Sc substituting for Zr in ZrB2 in P-3m1, trigonal (site fraction 1/18) was studied in r²SCAN+D3(BJ)-ATM, where its density of states within about 0.4 eV of the Fermi level equals 0.075 states/eV per atom. Within HSE, Na substituting for Ca (4-fold site) in Ca5Ga3 in Fmmm (1 in 20) (remark: doubtful: it includes the strain energy of another functional's geometry) is found to have a substitution energy of 0.59 eV.